First-principles data

According to r²SCAN ΔSCF on r²SCAN+rVV10 geometries, a C atom (in C5O5W; bonded to O and W, and to 2 Co of the surface) of reacted W(CO)6 (split into C5O5W (on Co) and CO (on Co)) on clean Co(0001) surface (adsorbate coverage of 1.19 per nm²) (remark: its lab check passed, but had no case like this; other products may be lower) has a C 1s binding energy (referenced to the Fermi level, calibrated to one measured line) of 285.49 eV. At the ωB97X-D3(BJ) level, the gas-phase insertion reaction of SiH₂ with ScCl₃ giving Sc(SiH₂Cl)Cl₂ shows a R_Sc–Cl (reacting bond in reactant 1) of 2.27 Å, a Mayer bond order of the first reactant's reacting scandium–chlorine bond of 1.09 and an atomic charge of Sc in the first reactant from Hirshfeld population analysis of 0.70 e. At the RPBE//r²SCAN+rVV10 level, the reaction TiCl3* + F* + SiCl4(g) → TiCl4* + SiFCl3(g) at a top Ti atom (originally bonded to 4 O and 2 F) on fluorinated anatase TiO₂(101) with an F coverage of 10.3 nm⁻² (lateral cell area of 1.16 nm²) (remark: not checked against measurements; a state may be metastable) shows an energy change on ligand uptake of -0.06 eV. At the r²SCAN+rVV10 level, the reaction O-H* + HfCl4 → O-HfCl3* + HCl (first ligand exchange) on hydroxylated bixbyite In₂O₃(111) with 3.4 bridging OH/nm² (1.78 nm² slab cell) (remark: not checked against measurements) shows an energy of adsorption before reaction, with negative values for bound states of -2.72 eV and a reaction energy from separated reactants to separated products, best site found of -1.21 eV. According to LAK on r²SCAN geometries, an O atom (bonded to 3 In and 1 Ga; 3.51 Å from the defect) at interstitial H (charge +1; as a hydroxyl; nearest metals Ga at 2.4 Å, In at 2.7 Å, Ga at 2.8 Å, In at 2.9 Å and In at 3.1 Å) in a-InGaO (In:Ga = 1:1) (remark: such values missed their lab check; a learned potential made the glass; includes a lasting rearrangement of the glass) has a C_Q (e²qQ/h) of ¹⁷O of 3.54 MHz. At the optB88-vdW//r²SCAN+rVV10 level, the reaction tBuCOOH → C5H10O2(CH3)* (in which the surface's Si-C bond parts, with what it took from the surface in brackets; tBuCOOH = pivalic acid) on methylated amorphous SiO₂ with 2.8 × 10¹⁴ Si-CH₃/cm² and 1.4 × 10¹⁴ OH/cm² (SiOCH model) (lateral cell area: 1.45 nm²) (remark: r2SCAN+rVV10 missed its lab check on barriers; one patch of a glass that a learned potential made; the slab may have a lower form) shows an activation energy from the adsorbed state of 3.39 eV and a transition-state energy referenced to the reactants at infinite separation of 2.35 eV. At the r²SCAN-D4/SMD//B3LYP-D4 with no outer waters and a literature proton hydration energy level, the aqueous equilibrium [Ni(CH2N5)(H2O)5]⁺ ⇌ [Ni(CH2N5)(OH)(H2O)4] + H⁺ (ligand, in any protonation state: 5-aminotetrazolate) (remark: the same calculation in ωB97M-V/SMD missed its lab check; the method's mean absolute error on like measurements is 4.0 log units) shows a negative base-10 logarithm of the acid dissociation constant at 25 °C of 11.1. According to harmonic transition-state theory on optB88-vdW//rev-vdW-DF2, the reaction RuO(dmpd)* → Ru(dmpd)* + O* on Ru(10-11) (dmpd: 2,4-dimethylpentadienyl) (remark: the same calculation in rev-vdW-DF2 missed its lab check on barriers) has a lg(k_fwd/s⁻¹) at 200 °C of 10.3, a lg(k_fwd/s⁻¹) at 300 °C of 10.8, a lg(k_fwd/s⁻¹) at 400 °C of 11.1 and a lg(k_rev/s⁻¹) at 300 °C, site-normalised, unit coverages of 6.8. According to RPBE-D3//r²SCAN+rVV10, H₂S adsorbed on monolayer MoSe₂ (freestanding) (molecular adsorption, coverage 0.66 nm⁻²) (remark: not checked against measurements) has a binding energy to the surface (negative if bound) of -0.19 eV. At the transition-state theory on r²SCAN+rVV10 (no better than guessing on published processes) level, the initial uptake of tricarbonyl(trimethylenemethane)ruthenium after the inhibitor trimethoxy(propyl)silane (100 Pa; a full layer wherever it stays) on clean W(110) compared with amorphous SiO₂ with an OH density of 4.1 nm⁻² (precursor partial pressure 10 Pa) (remark: this method missed its lab check on sticking probabilities; first steps on ideal surfaces, not a film's selectivity; one patch of a glass that a learned potential made; the reference surface relaxed to a lower form; the slab has a lower form; this approach missed its lab check on selectivity) shows a log10 of the uptake rate ratio of W(110) to SiO₂ at 150 °C of -9.7. According to LC-ωPBE-D3(BJ)/SMD//B3LYP-D4, the aqueous cleavage of the Si-O bond of Si(CH=CH2)(OH)2-OSiH3 (a cluster model of a low-k film or a silane's monolayer) by HF2⁻ (3 additional explicit water molecules, 1 M etchant, associative mechanism) (remark: this method missed its lab check) has a relative Gibbs energy of the pre-reactive complex (25 °C, separated reactants as zero) of 15.5 kJ/mol, a ΔG‡(TS1) vs. separated reactants (Si–F formation, 25 °C) of 57.3 kJ/mol, a relative Gibbs energy of the intermediate adduct (25 °C, separated reactants taken as zero) of 44.4 kJ/mol, a free energy of the second transition state (Si–O bond breaking and hydrogen transfer) with respect to the isolated reactants at 25 °C of 52.6 kJ/mol and a Gibbs free energy change from the separated reactants to the product complex at 25 °C of 20.6 kJ/mol. At the r²SCAN level, cubic SiC (3C, F-43m) with 3.7% of the carbon atoms replaced by antimony (1.8×10²¹ cm⁻³) (periodic dopants in charge state q = 0, undoped lattice parameters from r2SCAN, w/o SOC) (remark: not checked against measurements; the valence band edge is ill-defined) shows a computed mean energy of the Sb p level in the gap (above the valence band edge) of 0.33 eV, a computed bottom of the Sb p level in the gap (above the valence band edge) of -0.11 eV, a computed top of the Sb p level in the gap (above the valence band edge) of 0.72 eV, a Sb p gap-state occupancy of 100 % and a share on Sb of the Sb p level in the gap of 33 %.